DFT results

SnGe3Se4 [Cm] by PET-OMat-S (machine-learned potential) -> shear modulus (VRH average) 18.35 GPa, E_VRH 46.26 GPa, highest zone-center phonon frequency of the computed cell 191.2 cm^-1, Poisson's ratio (Hill) 0.261, longitudinal acoustic velocity (polycrystalline average) 3.239 km/s, shear sound speed (polycrystalline) 1.843 km/s
Mn2Fe2Pt2CoNi [Pc], 2 + 2 superlattice by MACE-MPA-0 (machine-learned potential) -> shear modulus (VRH average) 67.66 GPa, E_VRH 174.7 GPa, Poisson's ratio (Hill) 0.291, longitudinal acoustic velocity (polycrystalline average) 4.439 km/s, shear sound speed (polycrystalline) 2.411 km/s, θD from the mean sound velocity 340.5 K